At the DFT-HSE06 level, orthorhombic Ag3AuCu2Ga4 (space group Amm2, #38) (remark: doubtful: it includes the strain energy of another functional's geometry) shows a formation energy of -0.04 eV atom⁻¹. According to PET-OMat-S (machine-learned potential), hexagonal Mg3YZn3 (space group P6_3/m, #176) has a formation energy of -0.17 eV atom⁻¹. According to DFT-HSE06, orthorhombic Rh5SiGe2 (space group Pmc2_1, #26) has a formation energy of -0.76 eV atom⁻¹. At the DFT-r2SCAN level, KSrCaBiO5 (space group Imm2) shows a formation energy of -2.11 eV atom⁻¹.